Computed values

Compound; Symmetry; Method; Cell volume per atom [Å^3/atom]
TiTa2Mo; Immm; hybrid DFT (HSE06); 17